LuB6O9(OH)3 in R3c by r2SCAN -> electrons per atom (filled shells, Lu 5d) 1.1, band centre from the valence band top (filled shells, Lu 5d) -2.98 eV, electrons per atom (filled shells, Lu 4f) 14, band centre from the valence band top (filled shells, Lu 4f) -1.41 eV, electrons per atom (filled shells, H 1s) 0.3, band centre from the valence band top (filled shells, H 1s) -6.05 eV
Ba2NbN3 in C2/c by r2SCAN -> elastic constant (C11) 120 GPa, elastic constant (C12) 37.8 GPa, elastic constant (C13) 34.9 GPa, elastic constant (C22) 122 GPa, elastic constant (C23) 48.7 GPa, elastic constant (C33) 128 GPa
Rb2BaPuF8 in I-4m2 by r2SCAN+U -> nearest neighbours (Pu–F) 2.28 Å, nearest neighbours (Ba–F) 2.69 Å, nearest neighbours (Rb–F) 2.78 Å
K4IO5 in I4 by r2SCAN shifted to the HSE06 gap -> theoretical onset above band gap 0.13 eV, onset of direct absorption at 10 per μm 3.32 eV, direct absorption at 589 nm 0.00 per μm, efficiency of an ideal solar cell 0.5 μm thick by direct absorption 6.6 %
Co2RuGa4 in I4/mmm by r2SCAN -> plasma frequency 3.77 eV, rms Fermi velocity 5.54 ×10⁵ m/s, resistivity times mean free path 19.7 ×10⁻¹⁶ Ω m², lowest plasma frequency 3.53 eV, highest plasma frequency 4.22 eV, resistivity times mean free path along best axis 15.8 ×10⁻¹⁶ Ω m²
Y3Pt2AuIn3 in P-62m by r2SCAN -> wavelength (dip in reflectance) 420 nm, reflectance (dip in reflectance) 45 %
CsK3Tl2Br6 in C2/m by r2SCAN+rVV10 -> electron mass (along b) 0.42 m_e, electron mass (at 25° from the normal to the ab plane) 0.88 m_e, electron mass (at 3° from [10−1]) 1.6 m_e
MgCrP4O12 in C2/c by HSE06 -> theoretical band gap 3.7 eV
W5Ir6Pt in Immm by r2SCAN -> formation energy -0.3 eV per atom
BaRh2B2 in I4/mmm by r2SCAN -> mean Bader charge (Ba) 1.30 e, mean Bader charge (Rh) -0.43 e, mean Bader charge (B) -0.22 e
LaCr2CmO6 in Pmc21 by r2SCAN+U -> largest spin moment within a sphere 6.41 μB, mean spin splitting in the top 1 eV of filled states 0.022 eV, mean spin splitting in the bottom 1 eV of empty states 0.015 eV, best other order less best altermagnet 1.5 meV per magnetic atom
GdTmCu2O4 in P-3m1 by r2SCAN -> mean electron effective mass 1.10 electron masses